Simulation summary

Q: What does CCSD(T)//ωB97X-D3(BJ) give for the gas-phase dissociative electron attachment e⁻ + n-Si4H10 → SiH3SiH2SiH2 + SiH3⁻ (parent molecule: tetrasilane) (remark: not checked against measurements)?
A: The thermodynamic threshold (T = 0 K) is 1.80 eV.

Q: What does B2GP-PLYP-D3(BJ)//ωB97X-D3(BJ) give for the gas-phase dissociative electron attachment e⁻ + PH2(OSiMe3) → PH2⁻ + OSiMe3 (remark: not checked against measurements)?
A: The thermodynamic threshold (T = 0 K) is 2.87 eV.

Q: What does CCSD(T)//ωB97X-D3(BJ) give for dissociative electron capture by gaseous BH3(NH3) to give BH2(NH3) + H⁻ (remark: not checked against measurements)?
A: The thermodynamic threshold (T = 0 K) is 3.60 eV.

Q: What does PBE0-D3(BJ)//ωB97X-D3(BJ) give for the PCl(NCO)⁺ + Cl + 2e⁻ channel in electron ionization of gaseous PCl2(NCO) (remark: not checked against measurements)?
A: The thermodynamic threshold (T = 0 K) is 11.55 eV.